Computed values

r²SCAN gives β-Ga2O3 (space group C2/m) doped with 1.6×10²¹ cm⁻³ Zr (4.17% substitution on the Ga sublattice) (charge-neutral periodic doping, site bonded to 6 oxygen atoms, cell fixed to the undoped r2SCAN lattice, dopant site symmetry m, no spin-orbit interaction) (remark: the same calculation in HSE06 missed its lab check) a computed shift in bandgap energy from the undoped to the doped crystal (host-like band edges) of 0.132 eV.

LAK on r²SCAN geometries gives InP:Cd (F-43m, N_Cd = 6.1×10²⁰ cm⁻³, 3.12% of In sites) (ordered doping with neutral centers, lattice parameters constrained to undoped r2SCAN+rVV10 values, excluding spin-orbit coupling) (remark: the same calculation in HSE06 missed its lab check) a computed shift in bandgap energy from the undoped to the doped crystal (host-like band edges) of -0.026 eV.

LAK on r²SCAN geometries gives silicon (space group Fd-3m) with a substitutional arsenic concentration of 1.5×10²¹ atoms/cm³ (3.12 at.%) (periodic dopants in charge state q = 0, undoped lattice parameters from r2SCAN, w/o SOC) (remark: the same calculation in HSE06 missed its lab check) a computed shift in bandgap energy from the undoped to the doped crystal (host-like band edges) of -0.013 eV.

r²SCAN gives SnO2 (P42/mnm) doped on the Sn site at an atomic ratio Ti/(Ti+Sn) of 6.25% (1.7×10²¹ cm⁻³) (periodic dopants in charge state q = 0, undoped lattice parameters from r2SCAN, w/o SOC) (remark: the same calculation in HSE06 missed its lab check) a computed shift in bandgap energy from the undoped to the doped crystal (host-like band edges) of 0.171 eV.

r²SCAN predicts that Sb-substituted InGaZnO4 (R3m, 11.1% of the Zn sublattice, 1.4×10²¹ cm⁻³) (ordered uncharged dopants in a crystal with separate gallium and zinc layers, r2SCAN-optimized lattice of the undoped material, spin-orbit effects ignored) (remark: the same calculation in HSE06 missed its lab check) has a computed shift in bandgap energy from the undoped to the doped crystal (host-like band edges) of 0.737 eV.

LAK on r²SCAN geometries gives 1.56 at.% B-substituted Ge (Fd-3m, impurity density 6.8×10²⁰ cm⁻³) (periodic neutral impurities, r2SCAN lattice of the undoped host, spin-orbit coupling neglected, conduction band minimum taken at the L point) (remark: the same calculation in HSE06 missed its lab check) a computed shift in bandgap energy from the undoped to the doped crystal (host-like band edges) of -0.034 eV.

LAK on r²SCAN geometries gives Sn-substituted InGaZnO4 (R3m, 25% of the In sublattice, 3.1×10²¹ cm⁻³) (ordered uncharged dopants in a crystal with separate gallium and zinc layers, r2SCAN-optimized lattice of the undoped material, spin-orbit effects ignored) (remark: the same calculation in HSE06 missed its lab check) a computed shift in bandgap energy from the undoped to the doped crystal (host-like band edges) of -0.278 eV.

LAK on r²SCAN geometries predicts that Sc-substituted InGaZnO4 (R3m, 25% of the Ga sublattice, 3.1×10²¹ cm⁻³) (ordered uncharged dopants in a crystal with separate gallium and zinc layers, r2SCAN-optimized lattice of the undoped material, spin-orbit effects ignored) (remark: the same calculation in HSE06 missed its lab check) has a computed shift in bandgap energy from the undoped to the doped crystal (host-like band edges) of 0.246 eV.

LAK on r²SCAN geometries predicts that germanium (space group Fd-3m) with a substitutional phosphorus concentration of 1.4×10²¹ atoms/cm³ (3.12 at.%) (periodic neutral impurities, r2SCAN lattice of the undoped host, spin-orbit coupling neglected, conduction band minimum taken at the L point) (remark: the same calculation in HSE06 missed its lab check) has a computed shift in bandgap energy from the undoped to the doped crystal (host-like band edges) of -0.043 eV.

r²SCAN gives 1.56 at.% Ga-substituted Si (Fd-3m, impurity density 7.7×10²⁰ cm⁻³) (periodic dopants in charge state q = 0, undoped lattice parameters from r2SCAN, w/o SOC) (remark: the same calculation in HSE06 missed its lab check) a computed shift in bandgap energy from the undoped to the doped crystal (host-like band edges) of -0.070 eV.

r²SCAN gives Si3Ge (P-4m2) with N on 2.08% of the Si sites (7.5×10²⁰ cm⁻³) (ordered alloy, periodic array of neutral dopants, site beside 4 Si, at the undoped r2SCAN lattice, site symmetry m, no spin-orbit coupling) (remark: not checked against measurements; other states lie between the host-like edges) a computed shift in bandgap energy from the undoped to the doped crystal (host-like band edges) of 0.067 eV.

LAK on r²SCAN geometries gives InGaZnO4 (R3m) with W on 6.25% of the In sites (7.7×10²⁰ cm⁻³) (crystal with Ga and Zn in separate layers, periodic array of neutral dopants, at the undoped r2SCAN lattice, site symmetry 3m, no spin-orbit coupling) (remark: the same calculation in HSE06 missed its lab check; its carriers are neither clearly free nor bound) a computed shift in bandgap energy from the undoped to the doped crystal (host-like band edges) of 0.015 eV.